{"compound": "rhombohedral Y3RhPt8", "space_group": "R3m", "method": "r²SCAN", "shortest Pt–Pt distance [Å]": 2.65, "shortest Rh–Pt distance [Å]": 2.86, "shortest Y–Pt distance [Å]": 2.95}